Computed values

Compound; Symmetry; Functional; G-modulus [GPa]; Modulus of elasticity [GPa]
PdIrO4; P2/m; r²SCAN; 95; 245
lithium gadolinium double molybdate (LiGdMo2O8); P2/c; r²SCAN; 34; 90
InAsTe3; P21/m; r²SCAN+rVV10; 17; 43
CoSi4; I41/amd; r²SCAN; 91; 228
Mn4Ni9Hg6; P4/m; r²SCAN; 41; 112
PbHf2GeO8; I-42m; r²SCAN; 43; 119
IrSiAsP; P21/c; r²SCAN; 106; 260
GeNb6O16; Cc; r²SCAN; 62; 158
ScZr3C2; P-3m1; r²SCAN; 70; 175
BaBe2WN4; P31c; r²SCAN; 57; 149
TiWMn2Fe2Si2; I-42d; r²SCAN; 162; 405
Ac2TeSe; P4/mmm; r²SCAN+rVV10; 35; 87